First-principles data

Within PBEsol + transition-state theory with r²SCAN vibrations, Al₃Pt₂ in P-3m1, #164 (stoichiometric composition) (remark: the same calculation in r2SCAN missed its lab check on diffusion in compounds; a lower path may exist) is found to have an activation energy for net-transport (non-tracer) diffusion of Pt along the c axis at 300 °C of 4.31 eV, a base-10 logarithm of the net-transport diffusion coefficient of platinum along [001], as distinct from its tracer value, in cm²/s at 100 °C of -57.9, a base-10 logarithm of the net-transport diffusion coefficient of platinum along [001], as distinct from its tracer value, in cm²/s at 300 °C of -37.6 and a base-10 logarithm of the net-transport diffusion coefficient of platinum along [001], as distinct from its tracer value, in cm²/s at 400 °C of -32.0. surface decomposition of SiBr₄* to SiBr₃* + Br* on the Si termination of Mo₃Si(110) was studied in harmonic transition-state theory on r²SCAN+rVV10//rev-vdW-DF2 (remark: the same calculation in rev-vdW-DF2 missed its lab check on barriers; DFT didn't follow the whole path), where its base-10 logarithm of the forward reaction rate constant in s⁻¹ at 200 °C equals 10.5, its base-10 logarithm of the forward reaction rate constant in s⁻¹ at 300 °C equals 10.9, its base-10 logarithm of the forward reaction rate constant in s⁻¹ at 400 °C equals 11.1, its log10 kb (s⁻¹ per site, unit coverages) at 300 °C equals -2.4 and its log10 γ at 300 °C, γ = reaction probability per gas-surface collision equals -0.4.